DFT results

Within r2SCAN+U, ZnMoO3 in C2/c (remark: the magnetic order is undecided) is found to have a maximum on-site magnetic moment of 1.18 Bohr magnetons, a magnetic polarization J of 0.42 T and an energy of the lowest non-ferromagnetic order relative to the ferromagnetic state of 1 meV per magnetic atom.
Ce3EuErN5 in P21/m was studied in DFT-r2SCAN (remark: 4f moments left out; the magnetic order is undecided), where its maximum on-site magnetic moment equals 6.52 Bohr magnetons, its magnetic polarization J equals 0.62 T, its absolute DOS spin polarization at E_F equals 76 % and its energy of the lowest non-ferromagnetic order relative to the ferromagnetic state equals 0.0 meV per magnetic atom.
Within r2SCAN+rVV10, Fe12Li11MgS12Se12 in C2 is found to have a maximum on-site magnetic moment of 3.46 Bohr magnetons and an energy of the lowest non-ferromagnetic order relative to the ferromagnetic state of -405 meV per magnetic atom.
Fe2MnV4 in I4/mmm was studied in DFT-r2SCAN, where its maximum on-site magnetic moment equals 2.51 Bohr magnetons, its magnetic polarization J equals 0.37 T and its absolute DOS spin polarization at E_F equals 9 %.
Within r2SCAN+rVV10, Ag2MoPtTe6 in P-31m is found to have a maximum on-site magnetic moment of 1.71 Bohr magnetons, a magnetic polarization J of 0.00 T, an absolute DOS spin polarization at E_F of 0.00 % and an energy of the lowest non-ferromagnetic order relative to the ferromagnetic state of -21 meV per magnetic atom.
Within DFT-r2SCAN, Cu12GeS16V4 in R3m (remark: the magnetic order is undecided) is found to have a maximum on-site magnetic moment of 0.60 Bohr magnetons, a magnetic polarization J of 0.04 T and an energy of the lowest non-ferromagnetic order relative to the ferromagnetic state of 1 meV per magnetic atom.
Within r2SCAN+U, InO5RuTi2 in C2/m is found to have a maximum on-site magnetic moment of 0.27 Bohr magnetons, a magnetic polarization J of 0.00 T and an energy of the lowest non-ferromagnetic order relative to the ferromagnetic state of -37 meV per magnetic atom.
Co3Pt4Sb in I4/mmm was studied in DFT-r2SCAN, where its maximum on-site magnetic moment equals 2.26 Bohr magnetons, its magnetic polarization J equals 0.00 T, its absolute DOS spin polarization at E_F equals 0.00 % and its energy of the lowest non-ferromagnetic order relative to the ferromagnetic state equals -25 meV per magnetic atom.
Bi2Co2O5 in Ima2 was studied in r2SCAN+U+rVV10, where its maximum on-site magnetic moment equals 2.47 Bohr magnetons, its magnetic polarization J equals 0.00 T and its energy of the lowest non-ferromagnetic order relative to the ferromagnetic state equals -42 meV per magnetic atom.
Within DFT-r2SCAN, BiV5Zr3 in Ama2 (remark: the magnetic order is undecided) is found to have a maximum on-site magnetic moment of 1.46 Bohr magnetons, a magnetic polarization J of 0.09 T and an absolute DOS spin polarization at E_F of 3 %.
Mn5NiSi6 in P21 was studied in DFT-r2SCAN, where its maximum on-site magnetic moment equals 2.21 Bohr magnetons, its magnetic polarization J equals 0.00 T, its absolute DOS spin polarization at E_F equals 0.00 % and its energy of the lowest non-ferromagnetic order relative to the ferromagnetic state equals -7 meV per magnetic atom.
Within r2SCAN+rVV10, Co2Ga2Rh in I4/mmm (remark: the magnetic order is undecided) is found to have a maximum on-site magnetic moment of 1.69 Bohr magnetons, a magnetic polarization J of 0.57 T, an absolute DOS spin polarization at E_F of 49 % and an energy of the lowest non-ferromagnetic order relative to the ferromagnetic state of 2 meV per magnetic atom.